DFT results

non-crystalline In–Ga–Zn oxide with [In]:[Ga]:[Zn] = 5:1:6, O atom (of a hydroxyl; neighbours Zn at 2.05 Å (which has 4 O), In at 2.18 Å (6 O), In at 2.22 Å (5 O); H at 1.020 Å; 1.02 Å from the defect) at interstitial H (charge +1; as a hydroxyl; nearest metals Zn at 2.2 Å, In at 2.5 Å, Zn at 2.5 Å, In at 2.5 Å and In at 2.6 Å), broadening width 1 eV, energies corrected to reproduce the experimental peak in ZnO
functional: r2SCAN with half a core hole
remark: such values missed their lab check; a learned potential made the glass
O K-edge XANES onset energy at σ = 0.25 Mb: 532.90 eV
E_centroid (O K-edge XAS, 528–548 eV): 540.25 eV
O K-edge XAS peak position (1st of 2 peaks): 534.2 eV
O K-edge absorption peak energy (2nd of 2 peaks): 540.8 eV